Simulation summary

crystal; space group; case; method; smallest-magnitude principal value of the ¹³C hyperfine tensor [MHz]; middle principal component of the carbon-13 HFC tensor (ordered by magnitude) [MHz]; ¹³C hyperfine tensor eigenvalue with the largest absolute value [MHz]; core spin-polarisation contribution to the ¹³C Fermi contact term [MHz]
4H-SiC; -; Cl_C–Ti_Si pair, 4H polytype, charge -1, spin 1, on the quasi-cubic site of C and the quasi-cubic site of Si, about Cs symmetry, nucleus: C with 3 Si at 1.81 to 1.82 Å and 1 Ti at 2.05 Å, 2.05 Å from the atom with the most spin, mean of 3 alike; HSE; -3.82; -6.73; -8.87; -0.02
C; Fd-3m; Co on C's site, charge -1, spin 1, about C3v symmetry, nucleus: C with 4 C at 1.52 to 1.56 Å, 2.49 Å from the atom with the most spin, mean of 3 alike; HSE; -3.33; -5.44; -5.55; 0.56